{"formula": "Al1 Cu2 Fe1 S4", "sg": "I-4, tetragonal", "xc": "N12", "remark": "doubtful", "ΔE_mix vs. I-42d CuAlS2 and I-42d CuFeS2 [meV atom⁻¹]": 45.60}